- CH2OH adsorbed on the (211) face of rhodium with an existing adlayer of 1.7 acac/nm², 1.78 nm² cell, acac: acetylacetonate: RPBE//rev-vdW-DF2 (remark: the same calculation in rev-vdW-DF2 missed its lab check on clean surfaces) ΔE_form with CH4, H2O and H2 gases as the energy reference 1.50 eV
- SiH3 adsorbed on the (321) face of molybdenum with an existing adlayer of 1.8 acac/nm², 1.67 nm² cell, acac: acetylacetonate: optB88-vdW//rev-vdW-DF2 (remark: the same calculation in rev-vdW-DF2 missed its lab check on clean surfaces; the layer has a lower arrangement that the search missed) E_f (vs. SiH4(g), H2(g)) -2.40 eV
- H interstitial near the o-HfO2(100)/a-Al2O3 interface, 0.2 Å into the amorphous Al2O3 from interface 1, bonded to 1 O at charge +1, bonded to 2 Al at charge -1, Fermi level at the VBM of orthorhombic HfO2, against H2 molecules: DFT-r2SCAN (remark: one site in one model; the H stays a proton, with its electrons on the stack's own atoms; not checked against measurements) E_f (q = 0) 2.32 eV
- HfNI3 on the Hf/N-terminated (100) surface of HfN: rev-vdW-DF2 (remark: this method missed its lab check) formation energy referenced to solid Hf and gas-phase HI, NH3 and H2 -8.30 eV
- CH2CC on the Al/Ru-terminated (110) surface of RuAl: r²SCAN+rVV10//rev-vdW-DF2 (remark: the same calculation in rev-vdW-DF2 missed its lab check; the slab's lower magnetic state isn't used) E_f (vs. CH4(g), H2(g)) 3.77 eV
- CH3O/Ir(111) with 1.9 EtCp nm⁻² preadsorbed, 1.61 nm² cell: r²SCAN+rVV10//rev-vdW-DF2 (remark: the same calculation in rev-vdW-DF2 missed its lab check on clean surfaces) ΔE_form with CH4, H2O and H2 gases as the energy reference 1.11 eV
- oxygen vacancy near the GeO2/Ge(111) interface, 3.0 Å into the amorphous GeO2 from interface 1, at a site bonded to 2 Ge, Fermi level at the VBM of Ge, against O2 molecules: DFT-HSE06 (remark: one site in one model; not checked against measurements) E_f (q = +1) 4.84 eV, E_f (q = 0) 3.02 eV
- O interstitial in amorphous In-Zn-O (In:Zn = 2:1), at a site where it rests at charge 0 as a peroxide ion, with O bonded to In at 2.11 Å, In at 2.23 Å, and O bonded to Zn at 1.97 Å, In at 2.20 Å, Fermi level at the conduction band minimum, against ½O2: HISS (remark: a learned potential made the glass; not checked against measurements, and a related check on crystals missed; a single hole may be bound too weakly; one site in one model; includes a lasting rearrangement of the glass) E_f (q = -1) -0.13 eV
- Al(C2H5) adsorbed on Al/Cu-terminated θ-CuAl2(101): RPBE//rev-vdW-DF2 (remark: the same calculation in rev-vdW-DF2 missed its lab check) formation energy E_f with respect to solid aluminum and gaseous CH4 and H2 1.33 eV
- interstitial C atom close to the interface between Al2O3 and 4H-SiC(0001), 1.1 Å into the amorphous Al2O3 from interface 1, the Si face, (0001), of 4H-SiC against Al2O3, bonded to 1 Al + 2 O at charge +2, bonded to 3 Al + 1 O at charge -2, Fermi level at the VBM of 4H-SiC, against graphite: HISS (remark: one site in one model; includes a wider rearrangement of the stack; the defect moves or rebonds away from this site; not converged with the cell's size; its depth differs with its charge; not checked against measurements) E_f (q = -2) 9.20 eV
- cyclic fragment cyclo[C(CH3)CH(SiI2)CHCHCH] adsorbed at the Sc/Si-terminated (010) facet of ScSi, with c < a < b: RPBE//rev-vdW-DF2 (remark: the same calculation in rev-vdW-DF2 missed its lab check; some starts fell apart, so it may be short-lived) formation energy relative to CH4(g), SiH4(g), HI(g) and H2(g) 5.05 eV
- near-interface C_Si centre for SiO2 on the polar faces of 4H-SiC, interface model 3, 0.8 Å into the 4H-SiC from interface 1, the Si face, (0001), of 4H-SiC against SiO2, at a site bonded to 3 C + 1 O, Fermi level at the VBM of 4H-SiC, against graphite and Si: DFT-HSE06 (remark: one site in one model; its rebonding leaves an atom further out short of a bond; not checked against measurements) E_f (q = +2) 5.05 eV
- an O vacancy holding one H in amorphous Ga-Sn-Zn oxide (Ga:Sn:Zn = 1:2:4), mean over sites, Fermi level at the conduction band minimum, against ½O2 and ½H2: HSE06 (relaxed in HSE06) (remark: a learned potential made the glass; not checked against measurements) E_f (q = +1) 3.24 eV
- Mo_Al near the interface of monolayer MoS2 capped with amorphous Al2O3, 2.3 Å into the amorphous Al2O3 from interface 1, at a site bonded to 4 O, Fermi level at the VBM of monolayer MoS2, against bcc Mo and fcc Al: HSE06+D3(BJ) (remark: one site in one model; includes a wider rearrangement of the stack; not converged with the cell's size; a broken-symmetry spin state; its depth differs with its charge; a hybrid's energy for a metal is a doubtful reference; not checked against measurements) E_f (q = -1) 8.65 eV
- interstitial O near the interface of HfO2/SiO2 on Si(110), 0.0 Å into the amorphous SiO2 from interface 1, the upper (110) face of Si against SiO2, bonded to 2 Si at charge +2, bonded to 2 Si at charge 0, Fermi level at the VBM of Si, against O2 molecules: DFT-HSE06 (remark: one site in one model; its rebonding leaves an atom further out short of a bond; a charge may be bound only by the small cell; not checked against measurements) E_f (q = +2) -2.73 eV
- interstitial O near the interface of SiO2 on the polar faces of Al0.25Ga0.75N, 0.5 Å into the amorphous SiO2 from interface 2, the N face, (000-1), of Al0.25Ga0.75N against SiO2, bonded to 1 Ga + 1 Si at charge +2, bonded to 1 Ga + 1 Si at charge -2, Fermi level at the VBM of Al0.25Ga0.75N, against O2 molecules: HISS (remark: one site in one model; its depth differs with its charge; not checked against measurements) E_f (q = -1) 3.85 eV